- H-covered Si(001)-2×1, reaction SiCl4(g) + H* → SiCl3* + HCl(g) (exchange with a surface group; the two bonds swap partners) at a surface Ge atom next to Ge, 2.36 nm² cell: r2SCAN+rVV10 (remark: not checked against measurements) adsorption energy before reaction (negative if bound) -0.28 eV, E(separated products) − E(separated reactants) 0.32 eV
- amorphous In-Ga-Zn oxide (In:Ga:Zn = 1:1:2), Zn atom (bonded to 4 O at 1.91 to 2.04 Å), defect-free, quenched sample 6: r2SCAN meta-GGA (remark: such values missed their lab check; a learned potential made the glass) ⁶⁷Zn quadrupole coupling constant (C_Q) -18.4 MHz, electric field gradient asymmetry parameter 0.08
- BN (space group F-43m), Ge on B's site: r2SCAN meta-GGA shortest Ge–N bond length, q = +1 1.76 Å, Δr(Ge) from the lattice site, q = +1 0.00 Å
- AlH(acac)/Ir(111) adsorption system, acac: acetylacetonate: optB88-vdW//rev-vdW-DF2 (remark: the same calculation in rev-vdW-DF2 missed its lab check) formation energy referenced to solid Al and gas-phase CH4, H2O and H2 0.59 eV
- Al1 N1, pair made of a vacant nitrogen site and hydrogen at an interstitial site, charge +2, atom: N with 5 Al at 1.92 to 2.32 Å, 4.8 Å from the defect: r2SCAN ΔSCF (remark: such values missed their lab check; the H fills the vacancy) N 1s core-level shift (CLS) referenced to the ideal bulk crystal 1.30 eV, initial-state N 1s binding-energy shift with respect to the pristine crystal 1.45 eV, final-state relaxation contribution to the N 1s BE shift from the perfect-lattice value -0.15 eV
- reaction Mo(PhEt)2* → Mo(cyclo[C(CHCH3)CHCHCHCHCH])(PhEt)* + H* on Mo(110) precovered with 4.6 H per nm², 1.75 nm² cell, PhEt: ethylbenzene: RPBE//rev-vdW-DF2 transition-state energy relative to that on the clean surface, both referenced to the gas phase 0.14 eV
- scission of surface-bound Ti(HCl)(NH)Cl2 into surface-bound Ti(NH)Cl2 and HCl on the N/Ti termination of TiN(100): harmonic transition-state theory on rev-vdW-DF2 (remark: this method missed its lab check on barriers; freeing the products takes more than this barrier; a reactant or product has no intact minimum) decadic logarithm of the forward rate coefficient in s⁻¹ at 200 °C 11.6, decadic logarithm of the forward rate coefficient in s⁻¹ at 300 °C 11.9, decadic logarithm of the forward rate coefficient in s⁻¹ at 400 °C 12.0
- amorphous mixed oxide of indium, gallium and zinc in the atomic proportions 3:2:1, O atom (bonded to 1 In and 2 Ga; to 2 In and 2 Ga without the defect; 3.62 Å from the defect) at interstitial H (charge +1; as a hydroxyl; nearest metals In at 2.5 Å, In at 2.7 Å, In at 2.7 Å, In at 2.9 Å and Ga at 2.9 Å): r2SCAN meta-GGA (remark: such values missed their lab check; a learned potential made the glass) NQCC C_Q for ¹⁷O 3.92 MHz, electric field gradient asymmetry parameter 0.46
- gas-phase reaction SnF2Cl2 → SnF2Cl + Cl: ωB97M-V//PBE0-D3(BJ) in PySCF bond dissociation energy at 298 K (as an enthalpy) 346.5 kJ mol⁻¹
- additional Ir atom in F-doped silica glass (SiOF) with 7% F, mean over the most stable site of each cell: HSE06 on r2SCAN geometries (remark: not checked against measurements; the glass is a bond-switching model; inside a band) (+2/+3) triple donor level above the valence band -0.33 eV
- aqueous species Fe(NH3)5(H2O)²⁺, octahedron, 2S+1 = 5: ωB97M-V/SMD//B3LYP-D4 with no outer waters lowest Wiberg bond order from Fe to ammonia 0.18, highest Wiberg bond order from Fe to ammonia 0.19, Wiberg bond index (WBI) of the Fe–water bond 0.11
- monoclinic HfO2 (space group P21/c), interstitial Ir, in its lowest form at each charge: HSE06 hybrid DFT (remark: not checked against measurements) minimum principal component of the elastic dipole tensor, charge state -1, Fermi level at the valence band maximum (positive for expansion) 6.5 eV, middle principal elastic dipole moment at charge -1, Fermi level at VBM (sign convention: positive expands the crystal) 15.9 eV, largest principal elastic dipole component, q = -1, Fermi level referenced to and set at the VBM (positive sign for lattice dilation) 22.4 eV
- AlHCl2(ads) on Ru(0001): rev-vdW-DF2 ΔE_ZPE upon adsorption 0.02 eV, Bader charge on the adsorbate (net) 0.26 e, ΔΦ upon adsorption (1 adsorbate per 1.02 nm²) 0.41 eV, wavenumber of the stiffest harmonic adsorbate mode 1697 1/cm
- intermediate structure of antiparallel bilayer SnS2 halfway between its AbC-AcB and AbC-BaC states, with +2% biaxial strain applied, stacking notation starts at the bottom, capitals mark anions: r2SCAN+rVV10 (remark: not checked against measurements) energy referenced to the AbC AcB stacking order 18.70 meV per unit cell, interlayer spacing d (between the facing atomic planes) 3.172 Å
- Si2 Ta1 (space group P6222), germanium substituting for silicon: RPBE on r2SCAN geometries (remark: not checked against measurements) defect formation energy of dissolved Ge, chemical potentials fixed by bulk Ge and bulk Si 0.53 eV
- β-Si3N4(0001) with mixed OH/NH termination (6.0 and 6.0 groups per nm², respectively), tricarbonyl(2,3-dimethylbutadiene)ruthenium adsorbed, in-plane cell area 1.50 nm²: transition-state theory on ωB97M-V//r2SCAN+rVV10 (remark: not checked against measurements; the slab has a lower form) Arrhenius activation energy for molecular desorption (250 °C) 0.60 eV, decadic logarithm of the molecular desorption rate constant in s⁻¹ at 150 °C 11.1, decadic logarithm of the molecular desorption rate constant in s⁻¹ at 250 °C 12.5